| Crystal | Space group | Case | Method | Remark | ΔE_sub [eV] |
|---|---|---|---|---|---|
| hexagonal Hf₃InN₂ | P6₃/mmc, no. 194 | cadmium replacing indium, 1 in 6 | r2SCAN meta-GGA | - | 0.68 |
| beta-MoGe2 | I4/mmm | Sc substituting for Ge, 1 in 18 | HSE06 hybrid DFT | - | -0.22 |
| tetragonal Sr₂Pd₅P₂ | P4/mmm, no. 123 | lanthanum replacing strontium (16-fold site), 1 in 8 | optPBE-vdW | doubtful: it includes the strain energy of another functional's geometry | -0.85 |
| monoclinic SnGe₅ | P2₁, no. 4 | antimony replacing germanium (site 5 of 5), 1 in 20 | r2SCAN meta-GGA | - | 0.37 |
| trigonal ordered InSe₀.₅S₀.₅ | P3m1, no. 156 | bromine replacing selenium (site 2 of 3), 1 in 9 | PET-OMat-S (machine-learned potential) | doubtful: it includes the strain energy of another functional's geometry | 0.21 |
| orthorhombic MnRhSi | Pnma, no. 62 | iridium replacing rhodium, 1 in 8 | HSE06 hybrid DFT | - | 0.16 |
| triclinic HfZr₂Se₂Te₄ | P1, no. 1 | arsenic replacing tellurium (site 1 of 4), 1 in 16 | DFT-LDA | doubtful: it includes the strain energy of another functional's geometry | 0.52 |
| cubic Cs₂LiAlCl₆ | Fm-3m, no. 225 | silicon replacing aluminum, 1 in 4 | r2SCAN meta-GGA | - | 3.86 |
| L12 Ni₃Sn | - | ruthenium replacing tin, 1 in 8 | DFT-LDA | doubtful | 1.88 |
| hexagonal vanadium diboride | - | sulfur replacing boron, 1 in 16 | DFT-LDA | doubtful: it includes the strain energy of another functional's geometry | 5.12 |
| hexagonal BaYZn₂Ge₂ | P6₃/mmc, no. 194 | aluminum replacing zinc, 1 in 12 | GGA-PBEsol | - | 0.04 |
| trigonal ordered Ge₀.₇₅Si₀.₂₅ | P3m1, no. 156 | nitrogen replacing silicon (site 1 of 4), 1 in 12 | PET-OMat-S (machine-learned potential) | - | 1.93 |
| tetragonal Y₂RuCo | P4/mmm, no. 123 | rhodium replacing cobalt, 1 in 8 | r2SCAN meta-GGA | doubtful: the cells may be in different spin or electronic states, so their differences needn't come from the stated change | -3.35 |
| Bi3Sb3S4Te5 | P1 | Mg substituting for Bi (next to 3 S and 3 Te), 1 in 6 | r2SCAN+D3(BJ) | - | -1.50 |
| Ga2AlAs3 | C2221 | Si substituting for Ga (site 1 of 2), 1 in 8 | PET-MAD-S 1.6 (machine-learned potential) | - | 0.89 |
| hexagonal V₃S₄ (trivanadium tetrasulfide) | P6₃/m, no. 176 | bromine replacing sulfur (4-fold site), 1 in 16 | r2SCAN meta-GGA | - | 0.75 |